When NiPt2Ru3 in P4/mmm (biaxial ε_∥ = -0.75%, (100) plane) is calculated with MACE-MPA-0 (machine-learned potential) (remark: without LO-TO splitting), the highest zone-center phonon is 215 cm-1.
When Al3PAs2 in Pmm2 is calculated with PET-OMat-S+D3(BJ) (machine-learned potential) (remark: without LO-TO splitting), the highest zone-center phonon is 439 cm-1.